Simulation summary

formula & system & theory & remark & result \\
\hline
a-GaZnO (Ga:Zn = 1:1) & O atom (bonded to 2 Ga and 1 Zn at 1.84 to 2.06 Å), defect-free, melt-quenched sample 1 & HSE06 on r2SCAN geometries & such values missed their lab check; a learned potential made the glass & quadrupole coupling C_Q of ¹⁷O 5.83 MHz \\
amorphous InGaZnO4 (cooled at 270 K/ps) & Zn atom (bonded to 4 O at 1.91 to 2.03 Å), defect-free, quenched sample 6 & LAK on r2SCAN geometries & such values missed their lab check; a learned potential made the glass & quadrupole coupling C_Q of ⁶⁷Zn 13.8 MHz \\
monoclinic HfO2 & O vacancy defect complexed with H in an interstitial position, charge -2, at a 4-fold site of O, C1 symmetry, local vibrational mode: the 3rd highest of 3 & RPBE at r2SCAN's lattice & may lie within the host's longitudinal optical band & harmonic wavenumber 827 cm-1 \\
scission of the B–O bond in the borosilicate glass model cluster B(OH)F-OSi(OH)3 by aqueous OH⁻ & 3 additional explicit water molecules, 1 M etchant, associative mechanism & LC-ωPBE-D3(BJ)/SMD//B3LYP-D4 & this method missed its lab check; the change with temperature is unreliable & log10 of the Eyring rate per bond in s⁻¹ (80 °C, 1 mol/L of etchant) 2.7 \\
peroxide O-O dimer (self-trapped holes, defect charge +2) in amorphous In-Zn-O (1:5 In:Zn) & within a few Å of an O atom contributing to the VBM, initially fourfold coordinated by Zn (1.93, 1.94, 1.97, 2.49 Å) & DD-PBE0 & a learned potential made the glass; not checked against measurements, and a related check on crystals missed; a single hole may be bound too weakly; one site in one model & effective correlation energy U -0.96 eV \\
gas-phase dissociative ionization e⁻ + Si(OMe)4 → Si(OMe)3 + OCH3⁺ (rearranged) + 2 e⁻ & - & B2GP-PLYP-D3(BJ)//ωB97X-D3(BJ) & not checked against measurements & thermochemical threshold energy at 0 K 12.49 eV \\
orthorhombic Pca2_1 Hf0.5Zr0.5O2:Y (6.25% of cation sites) with compensating vacancies on 1.56% and additional uncompensated vacancies on 3.12% of the O sites & fully relaxed Hf15Zr15Y2O61 supercell, one special quasi-random structure & DFT-LDA & not checked against measurements & mean static permittivity (at fixed strain) 23.7; mean optical permittivity 5.82; static permittivity along the long axis a (at fixed strain) 20.3; static permittivity along b (at fixed strain) 24.9; static permittivity along the polar axis c (at fixed strain) 25.9 \\
sapphire (Al2O3) & Al vacancy defect complexed with H in an interstitial position, charge -1, spin 1/2, about C1 symmetry, nucleus: O with 3 Al at 1.78 to 1.86 Å and 1 H at 2.04 Å, 3.14 Å from the atom with the most spin & PBEsol on HSE06 geometries & - & isotropic ¹⁷O hyperfine coupling a -5.28 MHz; axial ¹⁷O hyperfine coupling b (A∥ = a + 2b) -8.20 MHz; quadrupole coupling eQVzz/h of ¹⁷O -1.31 MHz; net spin on the atom (in its Voronoi cell) 0.053 electrons \\